Calculated properties

Crystal, System, Method, Minimum bond length from adsorbed-species aluminum to surface nickel [Å], Minimum Al-Al bond length between adsorbate and surface [Å], Minimum bond length from adsorbed-species carbon to surface aluminum [Å], Longest aluminum-carbon bond length in the adsorbate [Å], Intramolecular C–C bond length of the adsorbed species [Å]
adsorbed Al(C2H5)3 on iPr-dad-precovered (1.2 nm⁻²) Al/Ni-terminated NiAl(110), "1.64 nm² cell, iPr-dad: 1,4-diisopropyl-1,4-diazabutadiene", rev-vdW-DF2, 2.54, 2.71, 2.31, 2.19, 1.53